Simulation summary

Within LAK on r2SCAN geometries, an O atom (bonded to 1 Ga and 3 Zn; 2.84 Å from the defect) at an O vacancy holding one H (charge -1; as H on metal; the missing O was bonded to 1 Ga and 3 Zn; nearest metals Zn at 1.8 Å, Zn at 1.9 Å, Zn at 1.9 Å, Ga at 2.3 Å and Zn at 3.2 Å) in a-Ga-Zn-O (cation ratio Ga:Zn = 1:2) (remark: such values missed their lab check; a learned potential made the glass; metals trap two of the electrons, and in HSE06 such forms are almost never as stable as charge +1) is found to have a ¹⁷O QCC (C_Q) of 3.19 MHz.
An O atom (bonded to 4 In; 3.83 Å from the defect) at an O vacancy holding two H (charge +2; as one H on metal and a hydroxyl; the missing O was bonded to 2 In and 2 Ga; nearest metals Ga at 1.8 Å, In at 2.4 Å, Ga at 2.4 Å, In at 2.4 Å and Ga at 3.4 Å) in amorphous In-Ga oxide (In:Ga = 3:1) was studied in LAK on r2SCAN geometries (remark: such values missed their lab check; a learned potential made the glass), where its ¹⁷O QCC (C_Q) equals -2.30 MHz.
An O atom (bonded to 1 In, 1 Ga and 2 Zn; 2.80 Å from the defect) at an O vacancy (charge +2; the missing O was bonded to 2 In, 1 Ga and 1 Zn; nearest metals In at 2.1 Å, Ga at 2.2 Å, In at 2.3 Å, Zn at 2.6 Å and In at 3.2 Å) in amorphous In-Ga-Zn oxide (In:Ga:Zn = 2:3:1) was studied in HSE06 on r2SCAN geometries (remark: such values missed their lab check; a learned potential made the glass; the sign means little, as η is near 1), where its ¹⁷O QCC (C_Q) equals -3.29 MHz.
Within HSE06 on r2SCAN geometries, an O atom (bonded to 2 In and 1 Ga; 3.12 Å from the defect) at an O vacancy (charge 0; the missing O was bonded to 3 In and 1 Ga; nearest metals In at 1.9 Å, In at 2.1 Å, In at 2.4 Å, Ga at 2.4 Å and Ga at 3.7 Å) in non-crystalline In–Ga–Zn oxide with [In]:[Ga]:[Zn] = 3:2:1 (remark: such values missed their lab check; a learned potential made the glass; it may ionize in a larger cell) is found to have a ¹⁷O QCC (C_Q) of 5.36 MHz.
An O atom (bonded to 1 In, 1 Ga and 2 Zn; to 1 In, 1 Ga and 1 Zn without the defect; 3.97 Å from the defect) at interstitial H (charge -1; as H on metal; nearest metals Ga at 1.6 Å, Zn at 2.2 Å, Zn at 2.6 Å, Ga at 3.1 Å and Ga at 3.2 Å) in non-crystalline In–Ga–Zn oxide with [In]:[Ga]:[Zn] = 1:2:1 was studied in HSE06 on r2SCAN geometries (remark: such values missed their lab check; a learned potential made the glass; usually not the lowest form at this charge; includes a lasting rearrangement of the glass), where its ¹⁷O QCC (C_Q) equals 4.87 MHz.
Within r2SCAN, an O atom (bonded to 2 Ga; to 3 Ga without the defect; 1.61 Å from the defect) at interstitial H (charge +1; as a hydroxyl; nearest metals Ga at 2.3 Å, Ga at 2.4 Å, Ga at 2.5 Å, Ga at 2.6 Å and Ga at 3.4 Å) in a-Ga-Zn-O (cation ratio Ga:Zn = 5:1) (remark: such values missed their lab check; a learned potential made the glass; includes a lasting rearrangement of the glass) is found to have a ¹⁷O QCC (C_Q) of -4.92 MHz and an electric field gradient asymmetry parameter of 0.64.
An O atom (bonded to 1 In, 1 Ga and 1 Zn at 1.83 to 2.15 Å) in non-crystalline In–Ga–Zn oxide with [In]:[Ga]:[Zn] = 1:4:1 (pristine structure from quench run 8) was studied in HSE06 on r2SCAN geometries (remark: such values missed their lab check; a learned potential made the glass), where its ¹⁷O QCC (C_Q) equals 5.25 MHz.
An O atom (bonded to 3 In; to 4 In without the defect; 3.79 Å from the defect) at an O vacancy holding two H (charge 0; as two H on metals; the missing O was bonded to 3 In; nearest metals In at 2.0 Å, In at 2.1 Å, In at 2.2 Å, In at 3.3 Å and Zn at 3.3 Å) in a-In-Zn-O (cation ratio In:Zn = 5:1) was studied in HSE06 on r2SCAN geometries (remark: such values missed their lab check; a learned potential made the glass), where its ¹⁷O QCC (C_Q) equals 4.57 MHz.
Within r2SCAN, an O atom (bonded to 2 Ga and 2 Zn at 1.88 to 2.22 Å) in a-Ga-Zn-O (cation ratio Ga:Zn = 1:1) (pristine structure from quench run 4) (remark: such values missed their lab check; a learned potential made the glass) is found to have a ¹⁷O QCC (C_Q) of -3.18 MHz and an electric field gradient asymmetry parameter of 0.83.
An O atom (bonded to 1 In and 3 Zn at 1.93 to 2.14 Å) in amorphous In-Zn oxide (In:Zn = 1:2) (defect-free, quenched sample 6) was studied in HSE06 on r2SCAN geometries (remark: such values missed their lab check; a learned potential made the glass), where its ¹⁷O QCC (C_Q) equals 2.31 MHz.
An O atom (neighbours Ga at 1.86 Å (which has 4 O), Ga at 2.03 Å (4 O), Zn at 2.03 Å (5 O), Zn at 2.07 Å (5 O); 3.77 Å from the defect) at an O vacancy with one H 3.6 Å away (charge -1; as H on metal; the missing O was bonded to 2 Ga and 1 Zn; the metals nearest to the vacant site are Ga at 1.5 Å, Ga at 1.6 Å, Zn at 2.1 Å, Ga at 3.2 Å and Ga at 3.2 Å) in amorphous Ga-Zn oxide (Ga:Zn = 2:1) was studied in HSE06 on r2SCAN geometries (remark: such values missed their lab check; a learned potential made the glass; metals trap two of the electrons; includes a lasting rearrangement of the glass; the sign means little, as η is near 1), where its ¹⁷O QCC (C_Q) equals -2.80 MHz and its electric field gradient asymmetry parameter equals 0.97.
An O atom (bonded to 3 In and 1 Zn; 3.97 Å from the defect) at an O vacancy holding one H (charge +1; as H on metal; the missing O was bonded to 3 In and 1 Zn; nearest metals In at 1.9 Å, In at 2.3 Å, In at 2.3 Å, Zn at 2.7 Å and In at 3.3 Å) in a-In-Zn-O (cation ratio In:Zn = 2:1) was studied in r2SCAN (remark: such values missed their lab check; a learned potential made the glass; the sign means little, as η is near 1), where its ¹⁷O QCC (C_Q) equals 2.00 MHz and its electric field gradient asymmetry parameter equals 0.90.
Within HSE06 on r2SCAN geometries, an O atom (bonded to 2 In, 1 Ga and 1 Zn; 3.06 Å from the defect) at interstitial H (charge -1; as H on metal; nearest metals In at 1.9 Å, In at 2.0 Å, In at 3.0 Å, Zn at 3.5 Å and Zn at 3.6 Å) in amorphous In-Ga-Zn oxide (In:Ga:Zn = 2:1:3) (remark: such values missed their lab check; a learned potential made the glass; usually not the lowest form at this charge; includes a lasting rearrangement of the glass) is found to have a ¹⁷O QCC (C_Q) of -2.67 MHz.
Within HSE06 on r2SCAN geometries, an O atom (bonded to 1 Ga and 3 Zn; 3.68 Å from the defect) at an O vacancy holding one H (charge +1; as H on metal; the missing O was bonded to 1 Ga and 3 Zn; nearest metals Ga at 1.7 Å, Zn at 2.0 Å, Zn at 2.3 Å, Zn at 2.4 Å and Zn at 3.4 Å) in a-Ga-Zn-O (cation ratio Ga:Zn = 1:5) (remark: such values missed their lab check; a learned potential made the glass) is found to have a ¹⁷O QCC (C_Q) of 2.11 MHz.
Within HSE06 on r2SCAN geometries, an O atom (bonded to 2 In and 1 Ga; 3.26 Å from the defect) at an O vacancy holding one H (charge -1; as H on metal; the missing O was bonded to 1 In and 2 Ga; nearest metals In at 1.5 Å, Ga at 2.1 Å, Ga at 2.1 Å, In at 3.2 Å and Ga at 3.4 Å) in a-In-Ga-O (cation ratio In:Ga = 2:1) (remark: such values missed their lab check; a learned potential made the glass; the structure isn't a minimum in HSE06; it may ionize in a larger cell; metals trap two of the electrons, and in HSE06 such forms are almost never as stable as charge +1) is found to have a ¹⁷O QCC (C_Q) of 5.44 MHz.
An O atom (bonded to 1 In, 1 Ga and 1 Zn; 3.79 Å from the defect) at interstitial H (charge -1; as a hydroxyl; nearest metals Ga at 2.4 Å, Ga at 2.4 Å, Zn at 2.6 Å, Ga at 3.2 Å and Ga at 3.3 Å) in amorphous InGaZnO4 (cooled at 3 K/ps) was studied in r2SCAN (remark: such values missed their lab check; a learned potential made the glass; it may ionize in a larger cell; metals trap two of the electrons, and in HSE06 such forms are almost never as stable as charge +1), where its ¹⁷O QCC (C_Q) equals 4.98 MHz and its electric field gradient asymmetry parameter equals 0.65.
An O atom (bonded to 1 Ga and 2 Zn at 1.84 to 1.98 Å) in non-crystalline In–Ga–Zn oxide with [In]:[Ga]:[Zn] = 1:3:6 (pristine structure from quench run 8) was studied in HSE06 on r2SCAN geometries (remark: such values missed their lab check; a learned potential made the glass; the sign means little, as η is near 1), where its ¹⁷O QCC (C_Q) equals -4.62 MHz.
An O atom (bonded to 1 In and 2 Ga at 1.84 to 2.14 Å) in a-In-Ga-O (cation ratio In:Ga = 1:2) (pristine structure from quench run 4) was studied in r2SCAN (remark: such values missed their lab check; a learned potential made the glass), where its ¹⁷O QCC (C_Q) equals 5.23 MHz and its electric field gradient asymmetry parameter equals 0.23.
Within r2SCAN, an O atom (neighbours Ga at 1.86 Å (which has 4 O), Ga at 1.88 Å (4 O), Ga at 1.91 Å (4 O); 3.26 Å from the defect) at an O vacancy holding one H (charge +1; as H on metal; the missing O was bonded to 3 Ga; nearest metals Ga at 1.9 Å, Ga at 2.1 Å, Ga at 2.1 Å, Ga at 3.0 Å and Ga at 3.2 Å) in Ga2O3 in the amorphous state (remark: such values missed their lab check; a learned potential made the glass) is found to have a ¹⁷O QCC (C_Q) of 6.19 MHz and an electric field gradient asymmetry parameter of 0.35.
Within r2SCAN, an O atom (bonded to 2 In and 1 Ga; to 1 In and 2 Ga without the defect; 2.95 Å from the defect) at an O vacancy (charge 0; the missing O was bonded to 1 In and 2 Ga; nearest metals Ga at 1.4 Å, In at 2.0 Å, Ga at 2.7 Å, Ga at 2.9 Å and Ga at 3.3 Å) in a-In-Ga-O (cation ratio In:Ga = 1:5) (remark: such values missed their lab check; a learned potential made the glass) is found to have a ¹⁷O QCC (C_Q) of 3.73 MHz and an electric field gradient asymmetry parameter of 0.69.